{"compound": "monoclinic (P21/c) Hf0.5Zr0.5O2 with Sc on 6.25% of the cation sites and F on 3.12% of the anion sites", "system": "stress-free, one quasi-random Hf15Zr15Sc2O62F2 cell", "method": "r²SCAN+rVV10", "effective coordination number of Sc": 6.8, "mean bond length of Sc [Å]": 2.144, "effective coordination number of Hf": 6.7, "mean bond length of Hf [Å]": 2.127, "effective coordination number of Zr": 6.7, "mean bond length of Zr [Å]": 2.138}
{"compound": "t-phase Hf0.5Zr0.5O2 (P42/nmc) with 6.25% Sc (cation-site basis) and 1.56% compensating O vacancies (O-site basis)", "system": "coherent with the (111) plane of the polar phase at +3% biaxial strain, in its own most stable orientation, one SQS supercell (Hf15Zr15Sc2O63)", "method": "r²SCAN+rVV10", "remark": "the tetragonal cell is distorted, and is tetragonal only on average", "effective coordination number of Sc": 6.1, "mean bond length of Sc [Å]": 2.137, "effective coordination number of Hf": 6.4, "mean bond length of Hf [Å]": 2.130, "effective coordination number of Zr": 6.4, "mean bond length of Zr [Å]": 2.144}
{"compound": "antipolar orthorhombic (Pbca) ZrO2 doped with 6.25 cat.% Sc, charge-compensated by oxygen vacancies on 1.56% of the O sites", "system": "coherent with the (001) plane of the polar phase at +3% biaxial strain, in its own most stable orientation, one SQS supercell (Zr30Sc2O63)", "method": "r²SCAN+rVV10", "effective coordination number of Sc": 6.2, "mean bond length of Sc [Å]": 2.168, "effective coordination number of Zr": 6.7, "mean bond length of Zr [Å]": 2.164, "effective coordination number of O": 3.4, "mean bond length of O [Å]": 2.162}
{"compound": "scandium- and niobium-codoped HfO2, space group Pbcn (No. 60), cation-site fractions 3.12% Sc and 3.12% Nb", "system": "stress-free, Hf30ScNbO64 SQS supercell, one configuration", "method": "r²SCAN+rVV10", "effective coordination number of Sc": 5.9, "mean bond length of Sc [Å]": 2.106, "effective coordination number of Hf": 5.8, "mean bond length of Hf [Å]": 2.080, "effective coordination number of Nb": 5.7, "mean bond length of Nb [Å]": 1.985}
{"compound": "antipolar orthorhombic (Pbca) ZrO2 doped with 6.25 cat.% Sc, charge-compensated by oxygen vacancies on 1.56% of the O sites", "system": "stress-free, Zr30Sc2O63 SQS supercell, one configuration", "method": "r²SCAN+rVV10", "effective coordination number of Sc": 6.3, "mean bond length of Sc [Å]": 2.143, "effective coordination number of Zr": 6.8, "mean bond length of Zr [Å]": 2.146, "effective coordination number of O": 3.4, "mean bond length of O [Å]": 2.144}
{"compound": "tetragonal (P42/nmc) HfO2 with Sc on 6.25% of the cation sites and compensating vacancies on 1.56% of the O sites", "system": "clamped to the polar phase's (111) plane at +1% biaxial strain, in its own lowest orientation, one quasi-random Hf30Sc2O63 cell", "method": "r²SCAN+rVV10", "remark": "the tetragonal cell is distorted, and is tetragonal only on average", "effective coordination number of Sc": 5.7, "mean bond length of Sc [Å]": 2.116, "effective coordination number of Hf": 6.6, "mean bond length of Hf [Å]": 2.128, "effective coordination number of O": 3.4, "mean bond length of O [Å]": 2.131}
{"compound": "monoclinic (P21/c) HfO2 with Sc on 6.25% of the cation sites and F on 3.12% of the anion sites", "system": "stress-free, one quasi-random Hf30Sc2O62F2 cell", "method": "r²SCAN+rVV10", "effective coordination number of Sc": 6.8, "mean bond length of Sc [Å]": 2.142, "effective coordination number of Hf": 6.7, "mean bond length of Hf [Å]": 2.125, "effective coordination number of O": 3.5, "mean bond length of O [Å]": 2.125}
{"compound": "ZrO2:Sc,F (P21/c monoclinic) with 12.5% cation-site Sc and 6.25% anion-site F", "system": "stress-free, Zr28Sc4O60F4 SQS supercell, one configuration", "method": "r²SCAN+rVV10", "effective coordination number of Sc": 6.7, "mean bond length of Sc [Å]": 2.146, "effective coordination number of Zr": 6.7, "mean bond length of Zr [Å]": 2.138, "effective coordination number of O": 3.5, "mean bond length of O [Å]": 2.137}
{"compound": "rutile TiO2 supercell (8 formula units) containing 1 oxygen vacancy and 2 Sc substituting for Ti", "system": "Imm2 configuration, lowest in energy of those found, (110) film with biaxial strain η = +2%", "method": "r²SCAN+rVV10", "remark": "not checked against measurements; for one orientation of the dopants", "effective coordination number of Sc": 6, "largest displacement of Sc from its ideal site [Å]": 0.09, "largest displacement of O from its ideal site [Å]": 0.18}
{"compound": "Hf0.5Zr0.5O2 with the monoclinic P21/c structure and dual cation substitution by Sc (6.25%) and Ta (6.25%)", "system": "stress-free, Hf14Zr14Sc2Ta2O64 SQS supercell, one configuration", "method": "r²SCAN+rVV10", "effective coordination number of Sc": 6.5, "mean bond length of Sc [Å]": 2.146, "effective coordination number of Hf": 6.7, "mean bond length of Hf [Å]": 2.126, "effective coordination number of Zr": 6.7, "mean bond length of Zr [Å]": 2.138}